Crystal; Symmetry; Functional; Remark; net magnetic moment μ [μ_B/atom]
La2MgO6Rh; #14; DFT (r2SCAN); the magnetic order is undecided; 0.1